First-principles data

GaAsSiO (No. 129), keeping the CrAsSiO lattice; r2SCAN (remark: doubtful); density of electronic states g(E) within roughly 0.2 eV on either side of the Fermi level: 0.452 states/eV per atom